DFT results

Within r2SCAN, a Si vacancy near the interface of pseudomorphic Ge on Si(001) (3.4 Å into the Si from interface 1, at a site bonded to 4 Si, Fermi level at the VBM of Ge, against Si) (remark: one site in one model; not checked against measurements) is found to have an E$_{form}$(q = 0) of 3.87 eV and an E$_{form}$(q = -2) of 3.22 eV. Within HISS, an extra hydrogen atom in an interstitial position near the boundary between SiO$_2$ (amorphous) and MoS$_2$ (monolayer) (0.4 Å into the monolayer MoS2 from interface 2, bonded to 1 O at charge +1, bonded to 1 S at charge -1, Fermi level at the VBM of monolayer MoS2, against H2 molecules) (remark: one site in one model; not converged with the cell's size; not checked against measurements) is found to have an E$_{form}$(q = -1) of 3.32 eV.